Simulation summary

According to rev-vdW-DF2, Mo(cyclo[C(CHCH3)CHCHCHCHCH])(PhEt) adsorbed on Mo(110) precovered with 9.1 O per nm² (1.75 nm² cell, PhEt: ethylbenzene) has a net Bader charge on the adsorbate of -0.29 e, a work function change on adsorption of -1.39 eV and a highest harmonic wavenumber of the adsorbate of 3116 cm-1.

According to r2SCAN+rVV10, the InP(110) surface carrying 10.9 adsorbed chlorine atoms per nm², with no adsorbates beforehand (surface unit cell of 1.47 nm²) (remark: a rebuilt layer, which a real surface needn't reach) has a mean Bader charge (added Cl bonded to 2 In) of -0.64 e and a mean Cl-In bond length (added Cl bonded to 2 In) of 2.607 Å.

At the HSE level, Ge-doped wurtzite Al₀.₇₅Sc₀.₂₅N with Ge on 12.5% of cation sites and charge-compensating vacancies on 4.17% of cation sites (relaxed lattice parameters and positions (zero stress), one Al₂₈Sc₁₂Ge₆N₄₈ SQS, no configurational averaging) shows a longitudinal sound speed along c at open circuit of 8.70 km/s.

At the r²SCAN level, charge-compensated Gd-doped tetragonal Hf₀.₂₅Zr₀.₇₅O₂ (P42/nmc) with Gd on 12.5% of cation sites and vacancies on 3.12% of O sites (relaxed lattice parameters and positions (zero stress), one Zr₂₁Hf₇Gd₄O₆₂ SQS, no configurational averaging) (remark: not checked against measurements; the tetragonal cell is distorted, and is tetragonal only on average; 4f levels left out) shows a calculated band gap (counting any defect levels) of 4.5 eV.

At the r2SCAN on HSE06 geometries level, a vacancy of Ga in zinc-blende GaP (space group F-43m) (charge -2, spin 1/2, about C3v symmetry, nucleus: Ga with 4 P at 2.36 to 2.37 Å, 5.93 Å from the atom with the most spin, mean of 3 alike) (remark: the isotropic part lacks core polarization; in a test radical the isotropic part was over 25% off the all-electron value) shows an isotropic ⁶⁹Ga hyperfine coupling a of 7.42 MHz and an axial ⁶⁹Ga hyperfine coupling b (A∥ = a + 2b) of 2.36 MHz.

At the r2SCAN+rVV10//rev-vdW-DF2 level, splitting of Rh(CH₂CHCH₂)(CO)₂* into Rh(CO)₂* + CH₂CHCH₂* on the mixed aluminum/rhodium-terminated RhAl(110) surface (remark: the same calculation in rev-vdW-DF2 missed its lab check) shows an activation barrier from the adsorbed reactant of 0.51 eV and an energy of the transition state relative to the gas-phase reactant of -2.82 eV.

At the r²SCAN level, a free-standing 0.47 nm diameter [110] nanowire of scandium trialuminide (Al₃Sc) (space group Pm3̄m) (6 atoms per unit cell, composition Al₄Sc₂) (remark: not checked against measurements) shows an excess energy over the bulk crystal (0 K, surplus atoms referred to Sc metal) of 1.437 eV/atom and an excess energy per nominal surface area (0 K, surplus atoms referred to Sc metal) of 1.60 J/m².

According to r2SCAN+rVV10, wurtzite ZnO with uncompensated vacancies on 2.08% of the O sites (stress-free, Zn48O47 cell) (remark: not checked against measurements) has a lattice constant a of 3.215 Å and a lattice constant c of 5.181 Å.